Calculated properties

Within DFT-PBEsol, In on Co's site in CoSi2 in Fm-3m (remark: not checked against measurements) is found to have a formation energy relative to the most stable In site in the extreme Co-rich limit, where a native defect has zero formation energy of 1.41 eV, a formation energy relative to the most stable In site in the extreme Si-rich limit, where a native defect has zero formation energy of 0.12 eV and a defect formation energy relative to the lowest-energy In site, with chemical potentials halfway between their extremes of 0.77 eV.

Within HISS, substitutional N on the O site in amorphous In-Zn-O (In:Zn = 2:1) (O site, d(In–O) = 2.05, 2.11, 2.13 Å in the defect-free cell, EF = E_CBM, chemical potentials from ½N₂ and ½O₂) (remark: a learned potential made the glass; not checked against measurements, and a related check on crystals missed; a single hole may be bound too weakly; one site in one model) is found to have a formation energy at charge 0 of 4.53 eV.

Within B3LYP-D4/C-PCM with no outer waters, aqueous [Si(C6H5O7)(OH)3]²⁻ (trigonal bipyramidal, singlet, ligand bound by 1 alcohol O and 1 carboxyl O, protonated at carboxyl O; ligand, in any protonation state: citrate) is found to have a highest vibrational wavenumber in the harmonic approximation of 3831 cm-1.

Within scalar-relativistic ωB97M-V, a pair of neutral Se and Pd atoms in vacuum (most stable electronic state found within the spin-unrestricted approach) (remark: the basis may hold a barely bound electron too tightly; unlike r2SCAN's) is found to have a number of unpaired electrons (nα − nβ) at r = 0.35 Å of 2.

the reaction Si2H6* + Cl* → SiH3SiH2* + HCl* on Si-terminated TiSi(210) (axes b < c < a) was studied in r2SCAN+rVV10//rev-vdW-DF2 (remark: the same calculation in rev-vdW-DF2 missed its lab check; an adsorbate has partly split; the barrier may be too low, as DFT didn't follow the whole path; the barrier may be far too high, as the path may not begin at the reactant's lowest pose), where its activation energy relative to the separately adsorbed reactants equals 2.25 eV.

Within DFT-HSE06, a V_Ga center in wurtzite GaN (μ_tot(q = 0) = 3 μB, μ_tot(q = -1) = 2 μB) (remark: the spin is unsure; the carrier changes its orbital on the way; from an extrapolated curve; such barriers missed their lab check, and real ones can be far lower) is found to have a classical electron-capture energy barrier from the crossing of the configuration-coordinate curves, initial charge 0 of 0.58 eV and a classical hole capture barrier at charge -1 from the configuration coordinate diagram of 0.62 eV.

Within transition-state theory on r2SCAN+rVV10, the reaction [CHO2]* + MoCl5 → Cl* + [CHO2]MoCl4* at a full inhibitor layer of HCOOH (bound by HCOOH → CHO2* + ½ H2; 5.6 per nm²) on bare TiN(100) (1.78 nm² cell, gas at 10 Pa) (remark: not checked against measurements; each molecule is taken to wait as the bound ion; from a constrained structure, not a true saddle; its electronic state is in doubt; with estimated vibrations) is found to have a log10 of the backward rate constant (s⁻¹) at 400 °C of 5.2.

gaseous VBr2⁺ (triplet, cation of: vanadium dibromide) was studied in ωB97X-D3(BJ), where its center-to-ligand V-Br separation equals 2.213 Å and its bond angle ∠(Br–V–Br) equals 118 °.

Within CCSD(T)//ωB97X-D3(BJ), I-atom loss on electron ionization of gaseous GeHI₃ (products: GeHI₂⁺ + I + 2 e⁻) (remark: not checked against measurements) is found to have a thermodynamic threshold (T = 0 K) of 10.05 eV.

Within ωB97X-D3(BJ), gaseous InF(NH2)2 (name: diamidofluoroindium) is found to have an In–F distance of 1.962 Å, a center-to-ligand In-N separation of 1.999 Å, a F–In–N angle of 113 ° and a bond angle ∠(N–In–N) of 135 °.

Within a collision-limit estimate on r2SCAN-D4//PBE0-D3(BJ), the gas-phase reaction [In(NH2)]2 → 2 In(NH2) (remark: not checked against measurements) is found to have a log10 of the upper-bound first-order rate constant (s⁻¹) in the high-pressure limit at 200 °C of 4.2, a log10 of the upper-bound first-order rate constant (s⁻¹) in the high-pressure limit at 300 °C of 6.6 and a log10 of the upper-bound first-order rate constant (s⁻¹) in the high-pressure limit at 400 °C of 8.2.

Si-terminated TaSi₂(10-12) with an adlayer of H atoms (1.53 nm² of surface per periodic cell) was studied in rev-vdW-DF2 (remark: not checked against measurements; the surface itself rearranges), where its E_f per adsorbate at 15.7 nm⁻² (average, referenced to H₂(g)) equals -0.17 eV, its E_f per adsorbate at 17.7 nm⁻² (average, referenced to H₂(g)) equals -0.15 eV and its E_f per adsorbate at 21.6 nm⁻² (average, referenced to H₂(g)) equals -0.09 eV.

The Hᵢ–V_Ge pair in rutile GeO₂ in P4₂/mnm (in the q = -3 charge state) was studied in DFT-r2SCAN (remark: such values missed their lab check), where its initial-state Ge 2p core-level binding energy shift relative to the pristine crystal for an atom 3.3 Å from the defect center equals -1.09 eV, its initial-state Ge 2p core-level binding energy shift relative to the pristine crystal for an atom 3.7 Å from the defect center equals -1.11 eV and its initial-state Ge 2p core-level binding energy shift relative to the pristine crystal for an atom 3.9 Å from the defect center equals -1.17 eV.

A C atom (in C2H8NSi; bonded to 2 H, N and C) of the adsorbed product of the step O-SiH2(NEt2)* → O-SiH2(NHEt)* + CH2=CH2 (earlier: SiH2(NEt2)2 binds at O-H and loses NEt2 as HNEt2) on silanol-terminated SiO₂ (α-cristobalite, (101) face) with 4.9 single ≡Si–OH sites per nm² (surface concentration Γ = 0.61 nm⁻²) was studied in PBEsol ΔSCF on r2SCAN+rVV10 geometries (remark: not checked against measurements; the product may have lower forms), where its core-level C 1s binding-energy shift (relative to C bonded to 2 H, N and C in gaseous SiH2(NEt2)2) equals 0.49 eV.

interstitial H in a stack of monoclinic HfO2(001) between Ti3AlC(001) electrodes (1.8 Å from the electrode's outer plane at interface 1, 7.5×10¹³ per cm²) was studied in DFT-PBEsol (remark: one site in one model; the oxide holds a little charge at the Fermi level; only its sign was checked against measurements), where its electron Schottky barrier shift (positive if the effective work function rises) equals 0.01 eV.

The reaction Si-O + H2 → Si-H + H-O of one molecule with one Si-O bond in amorphous SiOCN network in which 11% of the atoms are hydrogen (simulation cell Si₄₀O₄₀N₁₈C₁₀H₁₄) (at the saddle point for cleaving one typical 1.63 Å bond of a 160° Si–O–Si bridge, attacked Si center with 3 O and 1 C ligands, leaving O linked to 2 Si) was studied in r2SCAN+rVV10 (remark: the glass is a bond-switching model), where its Bader charge on the attacked Si atom equals 3.04 e, its q_Bader(leaving O) equals -1.51 e, its Bader effective charge of the attacking H atom from the molecule equals -0.68 e and its net Bader charge on the transferring H equals 0.63 e.